Task: estimate the RPBE result for a single Cl adatom on bare CoSi2(111), ending in a Si-Co-Si trilayer (remark: the same calculation in r2SCAN+rVV10 missed its lab check on barriers).
Answer: minimum activation energy for surface diffusion by hopping 0.179 eV

Task: estimate the r2SCAN on r2SCAN+rVV10 geometries result for a C atom (in C9H17N2Zr; bonded to 3 H and N; one of 4 alike) of the adsorbed product of the step ZrCp(NMe2)3 → Zr(C5H5)(NMe2)2* + NMe2* on p(2×2) asymmetric-dimer reconstruction of clean Ge(100) (surface coverage 0.78 nm⁻²) (remark: the product may have lower forms).
Answer: ground-state partial charge on C from Bader analysis 0.39 e, Bader charge on C in the core-hole state, including the charge of the hole -0.79 e, increase in the adsorbate's Bader electron population with the core hole (an overestimate of the charge transfer) 0.25 and initial-state ΔBE(C 1s) range across like atoms (max − min) 0.25 eV

Task: estimate the PBEsol result for the band of the Ru-O stretch of O bonded to Ru (one mode per cell) at the reacting site after the step RuO4 → RuO3* + O* on pristine Ir(111) slab (in-plane cell area of 1.0 nm²) (remark: such values missed their lab check in r2SCAN+rVV10; the product may have lower forms).
Answer: ω_harm 954 cm^-1

Task: estimate the LDA result for the polar Pca2₁ phase of ZrO₂ with 6.25 cat.% La and compensating vacancies on 1.56% of O sites ((001) film, +1% biaxial strain, Zr₃₀La₂O₆₃ SQS cell, homogeneous polarization switching with polar and spacer layers interchanged) (remark: not checked against measurements).
Answer: switching barrier Eb 28.3 meV per formula unit, E_reversed − E_initial (dopants fixed in place) 17.8 meV per formula unit and ½ΔP on switching, c-axis component 38.2 μC/cm²